Within r2SCAN meta-GGA, O-deficient site (V_O) with 2 H added, close to the a-SiO2/a-InGaZnO4 interface (d_int = 1.6 Å (in a-SiO2, from interface #1)) (remark: one site in one model; the passivant doesn't stay bonded at the defect; includes a wider rearrangement of the stack; its depth differs with its charge; not checked against measurements) is found to have a passivation reaction energy (negative if exothermic) exchanging atoms with H2 molecules (Fermi level at mid-gap of amorphous InGaZnO4) of -2.50 eV.